Simulation summary

bare β-Si3N4(0001), N atom (bonded to 2 H and N, and to Si of the surface; donating 2 H bonds to N) of intact adsorbed N2H4, coverage 0.67 per nm² by PBEsol ΔSCF on r2SCAN+rVV10 geometries (remark: not checked against measurements; the surface is metastable, as it has a lower form) → chemical shift ΔEb of the nitrogen 1s binding energy relative to nitrogen bonded to 2 hydrogen atoms and to nitrogen in N₂H₄ vapour 0.84 eV
Si₃N₄/Al₀.₂₅Ga₀.₇₅N (polar faces), N atom (bonded to 3 Si at 1.66 to 1.73 Å; 2.3 Å from the defect's centre; 3.9 Å into the amorphous Si3N4 from the interface at the N face (000-1) of Al0.25Ga0.75N) at an N vacancy (charge -1; 4.0 Å into the amorphous Si3N4 from the interface at the N face (000-1) of Al0.25Ga0.75N) in a stack by HSE06 ΔSCF (remark: atoms' shifts narrowly missed their lab check; one small model of the interface; a bond of the stack has broken) → EB(N 1s, with defect) − EB(N 1s, same atom without defect) -0.55 eV
a-Ta₂O₅ (4.7 OH/nm²), N atom (in C4H13N2OTi; bonded to 2 C and Ti, and to Ta of the surface) of the adsorbed product of the step O-Ti(NMe2)3* + H2O → O-Ti(NMe2)2(OH)* + HNMe2 (earlier: Ti(NMe2)4 binds at O-H and loses NMe2 as HNMe2), adsorbate coverage of 0.79 per nm² by HSE06 ΔSCF on r2SCAN+rVV10 geometries (remark: not checked against measurements; one small patch, and a learned potential made the glass; the surface is metastable, as it has a lower form; the product may have lower forms) → N 1s core-electron binding energy shift ΔCEBE relative to N with 2 C and Ti as bonded neighbours in Ti(NMe2)4 vapour -0.17 eV
pristine InP(110), N atom (in C6H18N3Ti; bonded to 2 C and Ti, and to In of the surface) of the adsorbed product of the step Ti(NMe2)4 → Ti(NMe2)3* + NMe2*, adsorbate coverage of 0.68 per nm² by PBEsol ΔSCF on r2SCAN+rVV10 geometries (remark: not checked against measurements; the product may have lower forms) → N 1s core-electron binding energy shift ΔCEBE relative to N with 2 C and Ti as bonded neighbours in Ti(NMe2)4 vapour 0.57 eV
hydroxylated wurtzite ZnO(101̄0) with 3.0 terminal OH, 3.0 bridging OH and 3.0 H₂O per nm², N atom (in C6H18N3Sn; bonded to 2 C and Sn; one of 2 alike) of the adsorbed product of the step O-H* + Sn(NMe2)4 → O-Sn(NMe2)3* + HNMe2, adsorbate coverage of 0.75 per nm² by r2SCAN ΔSCF on r2SCAN+rVV10 geometries (remark: not checked against measurements; the product may have lower forms) → ΔEB(N 1s) vs. gas-phase Sn[N(CH3)2]4 (N bonded to 2 C and Sn) -1.12 eV, N 1s XPS binding energy shift due to initial-state effects, relative to N attached to 2 C and Sn in tetrakis(dimethylamino)tin (TDMASn) vapor -0.34 eV, screening contribution to the N 1s binding-energy shift relative to N bonded to 2 C and Sn in tetrakis(dimethylamido)tin vapour -0.78 eV
hexagonal BN, magnesium–magnesium defect pair (Mg_B–Mg_B), at the measured lattice, charge -2, atom: N with 2 B at 1.41 to 1.54 Å and 2 Mg at 1.95 to 2.00 Å, part of the defect by r2SCAN ΔSCF (remark: such values missed their lab check) → N 1s XPS chemical shift relative to the defect-free host -3.87 eV, N 1s BE shift due to initial-state effects, relative to the perfect lattice -3.65 eV, final-state term of the N 1s CLS (referenced to the defect-free bulk) -0.22 eV
Al₂O₃ on (0001) GaN, N atom (bonded to 3 Ga at 1.84 to 1.85 Å; 2.1 Å from the defect's centre; 6.1 Å into the GaN from the interface at the N face (000-1) of GaN) at a Ga vacancy (charge -3; 6.1 Å into the GaN from the interface at the Ga face (0001) of GaN) in a stack by PBEsol ΔSCF on HSE06 geometries (remark: atoms' shifts narrowly missed their lab check; one small model of the interface; the glass has partly ordered) → EB(N 1s, with defect) − EB(N 1s, same atom without defect) -2.25 eV, initial-state N 1s binding energy shift relative to the same atom in the defect-free structure -2.29 eV, final-state component of the N 1s CLS vs. the same atom in the defect-free cell 0.04 eV
pristine MgO(100), N atom (bonded to C and W) of intact adsorbed W(NtBu)2(NMe2)2, adsorbate coverage of 0.57 per nm² by HSE06 ΔSCF on r2SCAN+rVV10 geometries (remark: not checked against measurements; less sure, as electrons probably drifted into a level that the hole pulls down) → core-level N 1s binding-energy shift (relative to N bonded to C and W in gaseous W(NtBu)2(NMe2)2) -0.48 eV
TiN(001)/a-Ta₂O₅/TiN(001) (+5.2 O/nm²), N atom (bonded to 1 C at 1.39 Å, 2 Ti at 1.99 to 2.27 Å and 1 Ta at 2.21 Å; bonded to the added C; 1.4 Å outside the electrode's outer plane) at C on O's site (in the electrode's outer plane) in a stack by PBEsol ΔSCF on r2SCAN geometries (remark: atoms' shifts narrowly missed their lab check; one small model of the interface; includes a wider rearrangement of the stack; atoms move off their sites) → EB(N 1s, with defect) − EB(N 1s, same atom without defect) 0.88 eV, initial-state N 1s binding energy shift relative to the same atom in the defect-free structure 0.71 eV, final-state component of the N 1s CLS vs. the same atom in the defect-free cell 0.17 eV
monoclinic HfO₂, nitrogen–titanium defect pair (Nᵢ–Ti_Hf), charge +1, atom: N with 2 O at 1.44 to 1.48 Å, 1 Ti at 2.01 Å and 2 Hf at 2.64 to 2.94 Å, part of the defect by HSE06 ΔSCF on r2SCAN geometries (remark: such values missed their lab check) → N 1s core-level shift with respect to N_O in the -1 charge state 5.81 eV
Al₂SiO₅ on (0001) GaN, N atom (bonded to 1 Si at 1.89 Å and 3 Ga at 1.97 to 1.98 Å; bonded to the added Si; 1.6 Å into the GaN from the interface at the Ga face (0001) of GaN) at a Ga dangling bond (backed by three N) with Si in place of the Ga (charge 0; 0.7 Å into the GaN from the interface at the Ga face (0001) of GaN) in a stack by PBEsol ΔSCF on HSE06 geometries (remark: atoms' shifts narrowly missed their lab check; one small model of the interface) → ΔBE(N 1s) vs. the interior average of defect-free GaN 0.12 eV, initial-state component of the N 1s binding-energy shift, referenced to the average peak position inside the pristine GaN 0.13 eV, ΔEB(N 1s), final-state component, referred to the average line inside the GaN in the defect-free structure -0.01 eV
Si₃N₄/GaN (polar faces), N atom (bonded to 2 Si at 1.72 to 1.77 Å and 1 Ga at 1.97 Å; 0.0 Å from the defect's centre; 1.3 Å into the amorphous Si3N4 from the interface at the Ga face (0001) of GaN) at an N dangling bond (backed by two Si and one Ga) (charge -1; 1.3 Å into the amorphous Si3N4 from the interface at the Ga face (0001) of GaN) in a stack by HSE06 ΔSCF (remark: atoms' shifts narrowly missed their lab check; one small model of the interface) → EB(N 1s, with defect) − EB(N 1s, same atom without defect) -2.09 eV
AlN, vacancy–zirconium defect pair (Vac_Al–Zr_Al), charge -2, atom: N with 3 Al at 1.78 to 1.80 Å, 2.1 Å from the defect by HSE06 ΔSCF on r2SCAN geometries (remark: such values missed their lab check) → N 1s XPS chemical shift relative to the defect-free host -2.69 eV
Ru(0001), with a full layer of H in fcc hollows, N atom (in a molecule with no bond to the surface; bonded to 2 C and Si) of intact adsorbed SiMe3(NEt2), coverage 0.99 per nm² by PBEsol ΔSCF on r2SCAN+rVV10 geometries (remark: not checked against measurements; at best metastable, as a reacted form is lower; the hole is probably overscreened in this small cell) → core-level N 1s binding-energy shift (relative to N bonded to 2 C and Si in gaseous SiMe3(NEt2), after adding the adsorbate-free surface's work function) -0.75 eV
bare Mo(110), N atom (bonded to H and 2 C, and to Mo of the surface) of intact adsorbed HNEtMe, coverage 0.89 per nm² by RPBE ΔSCF on r2SCAN+rVV10 geometries (remark: not checked against measurements) → core-level N 1s binding-energy shift (relative to N bonded to H and 2 C in gaseous HNEtMe, after adding the adsorbate-free surface's work function) -0.26 eV
a-Al₂O₃ (7.2 OH/nm²), N atom (bonded to 2 C and Ta; one of 4 alike) of intact adsorbed Ta(NMe2)5, adsorbate coverage of 0.45 per nm² by PBEsol ΔSCF on r2SCAN+rVV10 geometries (remark: not checked against measurements; one small patch, and a learned potential made the glass; the surface is metastable, as it has a lower form; partly dissociated, with a bond stretched by over 18%; at best metastable, as a reacted form is lower; a bond of the surface opens) → N 1s core-level shift referenced to N with 2 C neighbours and one Ta neighbour in Ta(NMe2)5 vapour, averaged over 5 such atoms -0.51 eV
bare (010) surface of NiSi (space group Pnma, b < a and b < c), N atom (in C8H24N4Ta; bonded to 2 C and Ta; one of 2 alike) of reacted Ta(NMe2)5 (split into C8H24N4Ta (on Ni and Si) and C2H6N (on Ni and Si)), adsorbate coverage of 0.44 per nm² by RPBE ΔSCF on r2SCAN+rVV10 geometries (remark: not checked against measurements; the thin slab distorts; the surface is metastable, as it has a lower form; other products may be lower; a charge-transfer final state, so the main line may lie higher) → core-level N 1s binding-energy shift (relative to N bonded to 2 C and Ta in gaseous Ta(NMe2)5, a mean over 5 such atoms, after adding the adsorbate-free surface's work function) 0.23 eV
amorphous HfO2 and amorphous SiO2 between TiN(001) electrodes with 1.7 more O per nm², N atom (bonded to 6 Ti at 2.09 to 2.17 Å; 2.9 Å from the defect's centre; 2.1 Å into the electrode from the electrode's outer plane against the amorphous HfO2) at O on N's site (in the electrode's outer plane against the amorphous HfO2) in a stack by r2SCAN ΔSCF (remark: atoms' shifts narrowly missed their lab check; one small model of the interface; the stack has a lower, rebuilt form) → EB(N 1s, with defect) − EB(N 1s, same atom without defect) 0.08 eV
SiO₂/GaN (polar faces), N atom (bonded to 1 Si at 1.69 Å and 3 Ga at 1.98 to 2.04 Å; bonded to the added Si; 1.5 Å into the GaN from the interface at the Ga face (0001) of GaN) at a Ga dangling bond (backed by three N) with Si in place of the Ga (charge +2; 1.3 Å into the GaN from the interface at the Ga face (0001) of GaN) in a stack by HSE06 ΔSCF (remark: atoms' shifts narrowly missed their lab check; one small model of the interface) → EB(N 1s, with defect) − EB(N 1s, same atom without defect) 1.90 eV
Cl/Si₀.₅Ge₀.₅(100)-(2×1) with two Cl per dimer, one on each atom, N atom (in C6H16NSi; bonded to 2 C and Si) of reacted SiH3(NiPr2) (split into C6H16ClNSi (with Cl from the slab, with no bond to the surface) and H (on Ge)), adsorbate coverage of 0.82 per nm² by PBEsol ΔSCF on r2SCAN+rVV10 geometries (remark: not checked against measurements; one random arrangement of the alloy; other products may be lower) → N 1s binding energy shift relative to N bonded to 2 C and Si in gas-phase SiH₃(NiPr₂) -0.39 eV
hydroxylated monoclinic ZrO2(-111), with 4.5 bridging OH per nm², N atom (bonded to 2 C and Zr; one of 2 alike) of intact adsorbed Zr(NMe2)4, coverage 0.75 per nm² by PBEsol ΔSCF on r2SCAN+rVV10 geometries (remark: not checked against measurements; a bond of the surface opens) → change in N 1s binding energy from that of N bonded to 2 C and Zr in tetrakis(dimethylamino)zirconium vapour -0.55 eV
SiO₂ with an underlying Si₃N₄ layer, N atom (bonded to 3 Si at 1.72 to 1.79 Å; 3.2 Å from the defect's centre; 0.9 Å into the amorphous SiO2 from the interface) at an N vacancy with added Cl (charge +2; 1.9 Å into the amorphous SiO2 from the interface) in a stack by r2SCAN ΔSCF on HSE06 geometries (remark: atoms' shifts narrowly missed their lab check; one small model of the interface; atoms move off their sites) → EB(N 1s, with defect) − EB(N 1s, same atom without defect) 1.83 eV
clean C54 TiSi₂(001) surface, N atom (bonded to 2 C and Hf; one of 2 alike) of intact adsorbed Hf(NEtMe)4, adsorbate coverage of 0.64 per nm² by RPBE ΔSCF on r2SCAN+rVV10 geometries (remark: not checked against measurements; the thin slab distorts; the surface is metastable, as it has a lower form; the hole is probably overscreened in this small cell; a charge-transfer final state, so the main line may lie higher) → core-level N 1s binding-energy shift (relative to N bonded to 2 C and Hf in gaseous Hf(NEtMe)4, after adding the adsorbate-free surface's work function) -0.82 eV
bare Si(100) p(2×2) surface with tilted dimers, N atom (bonded to H, C and Si, and to Si of the surface) of intact adsorbed SiH2(NHtBu)2, adsorbate coverage of 0.42 per nm² by HSE06 ΔSCF on r2SCAN+rVV10 geometries (remark: not checked against measurements; at best metastable, as a reacted form is lower) → core-level N 1s binding-energy shift (relative to N bonded to H, C and Si in gaseous SiH2(NHtBu)2) 1.17 eV